First-principles data

Q: What does r2SCAN give for the (010) Ga8Cu7LiO16 surface in C2/m?
A: The E_surf is 1.09 J/m².

Q: What does r²SCAN+rVV10 give for the (001) CuNdS2 surface in P2_1/c?
A: The E_surf is 0.88 J/m².

Q: What does r2SCAN give for the (102) SnBeP2 surface in I-42d?
A: The E_surf is 1.04 J/m².

Task: estimate the r2SCAN result for the (201) RhYO3 surface in Pnma.
Answer: E_surf 1.87 J/m²

Task: estimate the r2SCAN result for the (010) clinopyroxene zinc metasilicate surface.
Answer: E_surf 0.85 J/m²

Q: What does PBEsol give for the (001) D8m Cr5Si3 surface (NM calculation)?
A: The E_surf is 2.74 J/m².

Q: What does r2SCAN give for the (110) cubic antiperovskite AlLa3N surface?
A: The E_surf is 0.98 J/m².

Q: What does r²SCAN+rVV10 give for the (110) surface of ZrTi2Ga5 in P4/mbm?
A: The E_surf is 1.76 J/m².

Task: estimate the r2SCAN result for the (10-1) Nb4Li2O11 surface in C2/c (remark: perhaps lowered by a distortion).
Answer: E_surf 0.91 J/m²

Q: What does r2SCAN give for the (4-3-11) Ba7SnB6O18 surface in R-3 (remark: may be polar)?
A: The E_surf is 0.87 J/m².

Task: estimate the r²SCAN+rVV10 result for the (114) Bi2Au2Ca3 surface in Immm.
Answer: E_surf 0.63 J/m²

Q: What does r²SCAN+D4 give for the (100) As2Se6S surface in C2/m?
A: The E_surf is 0.28 J/m².

Task: estimate the r2SCAN result for the (111) CdCu2GeTeS3 surface in Cm.
Answer: E_surf 0.43 J/m²

Q: What does r2SCAN give for the (210) surface of Ni2TiSn in Fm-3m (no spin)?
A: The E_surf is 1.80 J/m².

Task: estimate the r2SCAN result for the (113) AlFe6Ge surface in P4/mmm.
Answer: E_surf 2.09 J/m²

Q: What does r2SCAN give for the (110) SnLa2O5 surface in Pnma?
A: The E_surf is 0.90 J/m².

Q: What does r2SCAN give for the (130) InY2Ge2 surface in Cmmm?
A: The E_surf is 0.81 J/m².

Task: estimate the r2SCAN result for the (11-21) C14 Al2Hf surface in P6_3/mmc.
Answer: E_surf 1.84 J/m²

Task: estimate the r2SCAN result for the (30-31) WC-type molybdenum mononitride surface.
Answer: E_surf 1.84 J/m²

Q: What does r²SCAN+rVV10 give for the (001) ordered CdSn0.5Ge0.5P2 surface in I-4?
A: The E_surf is 0.92 J/m².

Task: estimate the r2SCAN result for the (0001) Co3MnZrSc surface in R3m.
Answer: E_surf 2.18 J/m²

Q: What does r²SCAN+rVV10 give for the (111) surface of BeSiSb2 in I-42d (remark: may be polar)?
A: The E_surf is 1.02 J/m².

Task: estimate the r2SCAN result for the (110) VCdAgO4 surface in Pnma.
Answer: E_surf 0.68 J/m²

Task: estimate the r2SCAN result for the (011) GaCoMn2 surface in Imm2.
Answer: E_surf 1.97 J/m²